{"formula": "Si(001)-(2×1):H surface, apart from the reacting sites", "case": "reaction SbH3(g) → SbH2* + H* (dissociative adsorption) at the two atoms of one dimer (bare Ge and bare Ge), periodic surface cell, 2.36 nm²", "xc": "transition-state theory on rev-vdW-DF2//r²SCAN+rVV10", "remark": "r2SCAN+rVV10 missed its lab check on barriers", "log10 of the rate of crossing the barrier in s⁻¹ (from the gas at 1 Torr, per free site, 400 °C)": 3.0, "log10 of the rate of crossing the barrier in s⁻¹ (from the gas at 1 Torr, per free site, 600 °C)": 2.8, "log10 of the rate of crossing the barrier in s⁻¹ (from the gas at 1 Torr, per free site, 800 °C)": 2.7, "log10 of the rate of crossing the barrier in s⁻¹ (from the gas at 1 Torr, per free site, 1000 °C)": 2.7, "log10 of the rate constant of crossing the barrier in s⁻¹ (from the adsorbed state, 400 °C)": 8.9, "log10 of the rate constant of crossing the barrier in s⁻¹ (from the adsorbed state, 600 °C)": 9.6}
{"formula": "α-cristobalite SiO2(101) slab with 4.9 single Si–OH groups per square nanometer of surface", "case": "reaction O-InMe2* + NH2 → O-InMe(CH2)* + NH3 (hydrogen abstraction by a radical; following O-H* + InMe3 → O-InMe2* + CH4; the grafted In is bonded to one O and one OH of the surface), slab area 1.63 nm² per cell", "xc": "transition-state theory on r²SCAN+rVV10", "remark": "not checked against measurements; depends by tenths of an eV on whether the radical is hydrogen-bonded; depends on whether the radical takes a hydrogen bond", "log10 of the rate of crossing the barrier in s⁻¹ (from the gas at 1 Torr, per free site, 100 °C)": 1.3, "log10 of the rate of crossing the barrier in s⁻¹ (from the gas at 1 Torr, per free site, 200 °C)": 1.7, "log10 of the rate of crossing the barrier in s⁻¹ (from the gas at 1 Torr, per free site, 300 °C)": 2.0, "log10 of the rate of crossing the barrier in s⁻¹ (from the gas at 1 Torr, per free site, 400 °C)": 2.2, "log10 of the rate constant of crossing the barrier in s⁻¹ (from the adsorbed state, 100 °C)": 7.7, "log10 of the rate constant of crossing the barrier in s⁻¹ (from the adsorbed state, 200 °C)": 8.6}
{"formula": "Si(111) covered by 1 ML F (one per top Si atom)", "case": "etch step (*Si)3Si• + BCl3(g) → (*Si)3SiCl + BCl2(g) (the dangling bond taking Cl from BCl3), 1.15 nm^2 surface supercell", "xc": "transition-state theory on rev-vdW-DF2//r²SCAN+rVV10", "remark": "r2SCAN+rVV10 missed its lab check on barriers; semilocal DFT tends to lower or remove radicals' barriers; the products lie above the transition state", "log10 of the rate of crossing the barrier in s⁻¹ (from the gas at 1 Torr, per free site, 25 °C)": -10.3, "log10 of the rate of crossing the barrier in s⁻¹ (from the gas at 1 Torr, per free site, 250 °C)": -4.8, "log10 of the rate of crossing the barrier in s⁻¹ (from the gas at 1 Torr, per free site, 600 °C)": -1.7, "log10 of the rate constant of crossing the barrier in s⁻¹ (from the adsorbed state, 25 °C)": -3.5, "log10 of the rate constant of crossing the barrier in s⁻¹ (from the adsorbed state, 250 °C)": 3.5, "log10 of the rate constant of crossing the barrier in s⁻¹ (from the adsorbed state, 600 °C)": 7.2}
{"formula": "pristine (101) facet of anatase TiO2", "case": "ligand transfer O* + SO2Cl2 → O-SO2Cl* + Cl*, which hands Cl to a top Ti atom (originally bonded to 5 O), 1.55 nm^2 surface supercell", "xc": "transition-state theory on HSE06-D3(BJ)//r²SCAN+rVV10", "remark": "not checked against measurements", "log10 of the rate of crossing the barrier in s⁻¹ (from the gas at 1 Torr, per free site, 150 °C)": -5.0, "log10 of the rate of crossing the barrier in s⁻¹ (from the gas at 1 Torr, per free site, 250 °C)": -4.0, "log10 of the rate of crossing the barrier in s⁻¹ (from the gas at 1 Torr, per free site, 350 °C)": -3.3, "log10 of the rate constant of crossing the barrier in s⁻¹ (from the adsorbed state, 150 °C)": -2.0, "log10 of the rate constant of crossing the barrier in s⁻¹ (from the adsorbed state, 250 °C)": 0.6, "log10 of the rate constant of crossing the barrier in s⁻¹ (from the adsorbed state, 350 °C)": 2.4}